crystal & symmetry & case & theory & remark & result \\
\hline
tetragonal P42/nmc Hf$_{0.5}$Zr$_{0.5}$O$_{2}$ with Ga substituting 6.25% of the cation sites and charge-compensating vacancies on 1.56% of the O sites & - & clamped to the polar phase's (111) plane at +1% biaxial strain, in its own lowest orientation, one quasi-random Hf15Zr15Ga2O63 cell & HSE06 on r²SCAN+rVV10 geometries & not checked against measurements; the tetragonal cell is distorted, and is tetragonal only on average & calculated energy band gap (counting any defect levels) 5.78 eV \\
neutral loss of C$_{2}$H$_{4}$ on electron ionization of gaseous Ni(C$_{2}$H$_{4}$)(CO)$_{2}$ (products: Ni(CO)$_{2}$⁺ + C$_{2}$H$_{4}$ + 2 e⁻) & - & - & B2GP-PLYP-D3(BJ)//ωB97X-D3(BJ) & not checked against measurements; the double hybrid and the other functionals disagree & thermochemical threshold at 0 K 10.55 eV \\
gas-phase reaction SiCl3N(CH3)2 → SiCl3N(CH2)(CH3) + H & - & - & a collision-limit estimate on ωB97M-V//PBE0-D3(BJ) with Lindemann falloff & not checked against measurements & upper-limit log10 k (k in s⁻¹) at 300 °C with 100 Pa of N$_{2}$ as bath gas -17.9 \\
NiAl (nickel monoaluminide) & Pm$\bar{3}$m & ledge along [010] on the (100) surface terminated by the Al layer, unreconstructed, one layer high, from the vicinal (501) surface with terraces 14.3 Å wide, lowest-energy edge termination in PBEsol at midway chemical potentials, whose least coordinated atom is Al with 8 neighbours, with 0.5 fewer Al atoms per period than the crystal and its terraces would have & PBEsol & - & E$_{step}$(unrelaxed) − E$_{step}$(relaxed) per step period 112 meV; number of extra broken bonds per step period relative to the terraces (2.98 Å cutoff) 2; period along the step edge 2.86 Å; step height h 2.86 Å \\
gas-phase reaction Mo(MeCp)(CO)2(NO) + Si(NH2)4 → Mo(NH2)(CO)2(NO) + Si(NH2)3(cyclo[C(CH3)CHCHCHCH]) & - & second reactant: a molecular model of an amino group; surface modeled: silicon nitride & ωB97M-V//ωB97X-D3(BJ) & not checked against measurements; another of the model's groups binds in the highest saddle, which may lie too low & singlet TS enthalpy at 298 K with respect to the isolated reactants (step 2 of 2) 143.7 kJ mol⁻¹ \\
aqueous conversion of [Zn(C2H3N4)(H2O)5]⁺ (octahedral, singlet, ligand bound by 1 ring N) to [Zn(C2H4N4)(OH)(H2O)3]⁺ (trigonal bipyramidal, singlet, ligand bound by 1 ring N, protonated at ring N) & - & balanced by liquid water; ligand, in any protonation state: 3-amino-1,2,4-triazole & ωB97M-V/SMD//B3LYP-D4 with no outer waters & not checked against measurements & ΔG° at 25 °C -8.3 kJ mol⁻¹ \\
gas-phase reaction SnH2 → SnH + H & - & - & a collision-limit estimate on ωB97M(2)//PBE0-D3(BJ) & not checked against measurements; spin-orbit coupling is treated only roughly & upper-bound log10 k(p→∞) at 200 °C, with k in s⁻¹ -12.1; upper-bound log10 k(p→∞) at 300 °C, with k in s⁻¹ -7.2; upper-bound log10 k(p→∞) at 400 °C, with k in s⁻¹ -3.8 \\
Ta on Au(111) in pseudomorphic registry & - & - & r²SCAN+rVV10 & - & lower principal epitaxial strain with respect to its own bcc (110) (positive = tensile) -12.0 %; higher principal in-plane strain of the film from lattice mismatch, relative to its own bcc (110) (tensile > 0) 7.8 %; equi-biaxial in-plane strain referenced to volume-matched fcc (111) (positive = tensile) -1.2 % \\
N vacancy near the Si$_{3}$N$_{4}$/Al$_{0.25}$Ga$_{0.75}$N interface, polar faces of Al$_{0.25}$Ga$_{0.75}$N & - & 3.7 Å into the amorphous Si3N4 from interface 2, the N face, (000-1), of Al0.25Ga0.75N against Si3N4, at a site bonded to 3 Si & HISS & one site in one model; a metastable level in HSE06; includes a wider rearrangement of the stack; the carrier is trapped on other atoms nearby; not converged with the cell's size; the same calculation in HSE06 missed its lab check & Fermi level position above the Al$_{0.25}$Ga$_{0.75}$N VBM where the stable charge state changes between +1 and 0 1.43 eV \\
dimer-reconstructed clean (100) surface of germanium, p(2×2) with buckled dimers & - & etch step (*Ge)2(*GeBr)GeBr → the surface without it + GeBr2(g) (GeBr2 leaving, with its neighbour's Br; once the site has reacted with 1 Br2), 1.28 nm² cell & rev-vdW-DF2//r²SCAN+rVV10 & r2SCAN+rVV10 missed its lab check on barriers; a lower path may exist; for the first to leave a perfect terrace; the products lie above the transition state; the saddle covers only part of the step & reaction barrier 1.30 eV; effective barrier including desorption, defined as the largest rise from any state to a later state 3.08 eV \\
gas-phase reaction P(tBu)3 → PH(tBu)2 + Me2C=CH2 & - & - & transition-state theory on ωB97M-V//PBE0-D3(BJ) & not checked against measurements & log10 of the high-pressure-limit unimolecular rate constant k∞ in s⁻¹ at 200 °C -17.8; log10 of the high-pressure-limit unimolecular rate constant k∞ in s⁻¹ at 300 °C -12.2; log10 of the high-pressure-limit unimolecular rate constant k∞ in s⁻¹ at 400 °C -8.2 \\
SF + Br⁻ channel of DEA to gaseous SFBr & - & - & PBE0-D3(BJ)//ωB97X-D3(BJ) & not checked against measurements & thermochemical threshold at 0 K -0.91 eV \\
h-boron nitride & P6$_{3}$/mmc & vacancy–H defect pair ($\mathrm{v_{B}}$–$\mathrm{H_{i}}$), at the measured lattice, charge 0, spin 1, about C2v symmetry, nucleus: N with 3 B at 1.44 to 1.45 Å, 2.36 Å from the atom with the most spin, mean of 2 alike, the higher in isotropic coupling's size of 2 such & DD-PBE0 on HSE06 geometries & the sign means little, as η is near 1 & C$_{Q}$(¹⁴N) 0.39 MHz \\
3R-MoS2 & R3m & Na on Mo's site & HSE06 & - & highest thermodynamically stable charge state 0.00 e \\
F on O's site in amorphous In-Ga-Zn oxide (In:Ga:Zn = 2:1:3) & - & at an O site originally bonded to Ga at 1.78 Å, Zn at 1.88 Å, Zn at 1.97 Å & DD-PBE0 & a learned potential made the glass; not checked against measurements; one site in one model & reaction energy for filling the oxygen vacancy with ½F$_{2}$ (charge state 0 → +1, Fermi level at the CBM, negative if favorable) -3.92 eV; reaction energy for filling the oxygen vacancy with ½F$_{2}$ (charge state +2 → +1, Fermi level at the CBM, negative if favorable) -4.89 eV \\
TaN (tantalum nitride) & P$\bar{6}$m2 & freestanding 0.76 nm (10$\bar{1}$0) film, 6 atomic layers, unlike faces with the top one Ta-terminated & RPBE on rescaled r²SCAN geometries & this method missed its lab check on elements' work functions & (Φ$_{top}$ + Φ$_{bottom}$)/2 5.12 eV \\
low-density a-InGaZnO$_{4}$ model with ρ = 5.53 g·cm⁻³ & - & O atom (bonded to 2 In, 1 Ga and 1 Zn; 3.04 Å from the defect) at an O vacancy holding one H (charge +1; as H on metal; the missing O was bonded to 1 Ga and 2 Zn; nearest metals Ga at 1.7 Å, Zn at 2.0 Å, Ga at 3.0 Å, Zn at 3.1 Å and Ga at 3.7 Å) & LAK on r²SCAN geometries & such values missed their lab check; a learned potential made the glass; the sign means little, as η is near 1 & electric quadrupole coupling constant C_Q of the O-17 nucleus -3.56 MHz \\
amorphous 1:3:2 indium-gallium-zinc oxide & - & Zn atom (bonded to 4 O; 3.81 Å from the defect) at an O vacancy holding two H (charge +2; as one H on metal and a hydroxyl; the missing O was bonded to 1 In, 1 Ga and 2 Zn; nearest metals Ga at 1.7 Å, Zn at 2.1 Å, Zn at 2.3 Å, In at 2.8 Å and Ga at 3.5 Å) & r2SCAN & such values missed their lab check; a learned potential made the glass & ⁶⁷Zn C_Q 26.6 MHz; EFG asymmetry parameter η 0.43 \\
monoclinic (P21/c) HfO2 with Al on 6.25% of the cation sites and compensating vacancies on 1.56% of the O sites & - & clamped to the polar phase's (001) plane at -2% biaxial strain, in its own lowest orientation, one quasi-random Hf30Al2O63 cell & r²SCAN+rVV10 & not checked against measurements & ε$_{r}$^S (static, mean) 17.1; clamped out-of-plane static dielectric constant with the long axis normal to the film and the 2-fold axis in-plane 15.2; mean high-frequency relative permittivity 4.53; lowest eigenvalue of the clamped static dielectric tensor 14.2; median principal value of the static relative permittivity tensor, constant strain 17.8; largest principal static dielectric constant at fixed strain 19.4 \\
amorphous Al$_{2}$SiO$_{5}$ network & - & reaction Al-O + H2O → Al-OH + H-O of one molecule with one Al-O bond, at one 1.81 Å bond picked as typical, with the attacked Al bonded to 4 O, and the leaving O to 3 Al at angles of 110° and 115° to the bond & transition-state theory on r²SCAN+rVV10 & not checked against measurements; a learned potential made the glass; other bonds change too; may be several orders of magnitude too high; the search is unsure in glasses with a metal; includes the molecule's move from another atom, where it may react more easily; the attacked bond doesn't fully break; no tunnelling or back reaction & lg k at 25 °C (rate constant k in s⁻¹, reactant molecule already beside the bond) -22.0 \\
RuAl (ruthenium aluminide) & Pm$\bar{3}$m & in shear on (110) along [001], other stresses relaxed & PBEsol & - & shear force per unit deformed area at 1.4% shear strain 1.88 GPa; shear force per unit deformed area at 3.5% shear strain 4.67 GPa; shear force per unit deformed area at 7% shear strain 9.02 GPa; shear force per unit deformed area at 10.5% shear strain 12.8 GPa; shear force per unit deformed area at 14% shear strain 15.6 GPa; shear force per unit deformed area at 17.5% shear strain 17.6 GPa \\
OH-terminated amorphous SiO$_{2}$ (4.1 OH nm⁻²) & - & reaction O-H* + Hf(NMe2)4 → O-Hf(NMe2)3* + HNMe2 (Hf(NMe2)4 = tetrakis(dimethylamido)hafnium) at a full inhibitor layer of CF3COOH (bound by CF3COOH + OH* → C2O2F3* + H2O; 3.4 per nm²), less one molecule per cell,, 1.45 nm² cell, gas at 10 Pa & transition-state theory on rev-vdW-DF2//r²SCAN+rVV10 & not checked against measurements; from a constrained structure, not a true saddle; one patch of a glass that a learned potential made; the slab has a lower form; with estimated vibrations & log10 of the net turnover frequency in s⁻¹ at 150 °C, neglecting competing reactions -5.5; log10 of the net turnover frequency in s⁻¹ at 250 °C, neglecting competing reactions -5.5; log10 of the net turnover frequency in s⁻¹ at 350 °C, neglecting competing reactions -5.5 \\
gaseous HI⁻ & - & doublet, in loosely held pieces, anion of: hydrogen iodide & ωB97X-D3(BJ) & - & q$_{Hirshfeld}$(I) -0.79 e; q$_{Hirshfeld}$(H) -0.21 e; Hirshfeld spin population on the I atom 0.33; Hirshfeld spin population on the H atom 0.67 \\
single Pd atom on freestanding GaS monolayer with one S vacancy in the top S layer & - & where it lands from above, in a periodic sheet of 63 atoms & HSE06+rVV10 on r²SCAN+rVV10 geometries & - & highest occupied molecular orbital (HOMO) energy with respect to the vacuum on the atom's side of the sheet -6.48 eV; absolute LUMO level on the vacuum scale, atom side -3.47 eV \\
adsorbed SiH$_{4}$ on the Si-terminated (111) surface of CoSi$_{2}$ at a preadsorbed Si coverage of 16.1 atoms nm⁻² & - & 1.12 nm² cell & optB88-vdW//rev-vdW-DF2 & the same calculation in rev-vdW-DF2 missed its lab check on clean surfaces & adsorption energy (negative values indicate binding) -0.24 eV; E$_{ads}$ − E$_{ads}$(clean surface), positive if weaker 0.02 eV \\
amorphous 1:1:2 indium-gallium-zinc oxide & - & Zn atom (bonded to 5 O; to 4 O without the defect; 2.97 Å from the defect) at an O vacancy (charge +2; the missing O was bonded to 1 In, 1 Ga and 2 Zn; nearest metals Zn at 1.8 Å, In at 2.3 Å, Zn at 2.5 Å, Zn at 3.0 Å and Ga at 3.1 Å) & r2SCAN & not checked against measurements; a learned potential made the glass; includes a lasting rearrangement of the glass; without the cell's charged background, about 0.2 eV higher per unit of positive charge; with the core hole its sign may differ & initial-state ΔBE(Zn 1s) vs. the Zn mean in the defect-free film 0.02 eV; Zn 1s binding energy shift in the initial-state approximation, relative to the same atom without the defect -0.22 eV \\
gas-phase dissociative ionization e⁻ + TiCl(OMe) → TiCl⁺ + OCH3 + 2 e⁻ & - & - & B2GP-PLYP-D3(BJ)//ωB97X-D3(BJ) & not checked against measurements & thermochemical threshold at 0 K 11.91 eV \\
reaction CuO(iPr-amd)* → Cu(iPr-amd)* + O* on Cu(111) & - & iPr-amd: N,N'-diisopropylacetamidinate & rev-vdW-DF2 & this method missed its lab check; the saddle has no imaginary mode on a rigid slab & barrier height from the adsorbed reactant to the transition state 0.74 eV \\
Ca + Fe system (two neutral atoms in free space) & - & lowest electronic state found, relative to the separate atoms & scalar-relativistic r²SCAN & not checked against measurements & V(r = 1.8 Å) 0.449 eV; V(r = 2 Å) -0.076 eV; V(r = 2.2 Å) -0.514 eV \\
W(110) (clean) vs. a-SiO$_{2}$ (4.1 OH nm⁻²) & - & initial uptake of HfCl4 after the inhibitor 1-hexyne (100 Pa; a full layer wherever it stays), precursor at 10 Pa & transition-state theory on rev-vdW-DF2//r²SCAN+rVV10 (no better than guessing on published processes) & this method missed its lab check on sticking probabilities; first steps on ideal surfaces, not a film's selectivity; one patch of a glass that a learned potential made; the limits are for a further step that takes 1 s or no time; the slab has a lower form; this approach missed its lab check on selectivity; uptake on W(110) is rough & lower limit of the common logarithm of the W(110)-to-SiO$_{2}$ uptake-rate ratio at 150 °C -34.7; lower limit of the common logarithm of the W(110)-to-SiO$_{2}$ uptake-rate ratio at 250 °C -31.1; lower limit of the common logarithm of the W(110)-to-SiO$_{2}$ uptake-rate ratio at 350 °C -28.3; upper limit of the log10 uptake-rate ratio W(110)/SiO$_{2}$ at 150 °C -28.4; upper limit of the log10 uptake-rate ratio W(110)/SiO$_{2}$ at 250 °C -23.5; upper limit of the log10 uptake-rate ratio W(110)/SiO$_{2}$ at 350 °C -19.7 \\
H/rutile-GeO$_{2}$(110) (clean surface) & - & coverage 0.93 per nm² & r²SCAN+rVV10 & a self-trapped state could be lower; the gap nearly closes, so it's sensitive to the cell and method & change in nonlocal dispersion energy on adsorption -0.04 eV; ΔZPE of adsorption 0.31 eV; highest harmonic vibrational frequency of the adsorbate 3688 1/cm \\
SiHCl$_{2}$ on Ir(111) & - & - & rev-vdW-DF2 & this method missed its lab check & formation energy relative to HCl(g), SiH$_{4}$(g) and H$_{2}$(g) -3.33 eV \\